DFT results

WCo7 in Fm-3m
functional: GGA-PBEsol
formation enthalpy: 0.06 eV atom⁻¹

FeCo2Pt4Ni in P2/m
functional: N12
remark: doubtful: it includes the strain energy of another functional's geometry
formation enthalpy: -0.11 eV atom⁻¹